Simulation summary

Crystal	Symmetry	Case	Functional	Ionization potential [eV]
Ga2Al2PSb3(010) surface	Cm, no. 8	slab thickness = 4.2 Å	DFT (r2SCAN)	5.4
IrSbS	Pca21	(010) surface, 6.0 Å film	DFT (PBEsol)	4.6
Hg3Zn2Te5(100) surface	C2, no. 5	slab thickness = 20.0 Å	hybrid DFT (HSE06)	5.7
Pb2CdSe2Te(10-10) surface	P-3m1, no. 164	slab thickness = 11.1 Å	DFT (PBEsol)	4.9
Cs2RuCl6	Fm-3m	(110) surface, 7.2 Å film	r2SCAN+D3(BJ)	5.9
As (arsenic)	P-3m1, no. 164	sheet, 2 ML	r2SCAN+D3(BJ)	5.3
Al2NP(110) surface	Pmc21, no. 26	slab thickness = 15.1 Å	DFT-LDA	5.4
MgGa2GeO6	C2/c	(010) surface, 10.4 Å film	DFT-LDA	7.8